First-principles data

| Formula | Space group | Functional | Refractive index at 589 nm (along a) | Refractive index at 589 nm (perpendicular to the ab plane) | Refractive index at 589 nm (along b) |
|---|---|---|---|---|---|
| monoclinic C10H18OS4 | P21 | r2SCAN+rVV10 shifted to the HSE06 gap | 1.71 | 1.76 | 1.80 |